First-principles data

r²SCAN run on LaPdCuZn [R3m], -2.4% biaxial strain in the (11-20) plane (remark: without LO-TO splitting) finished: highest optical phonon frequency at Γ = 212 cm^-1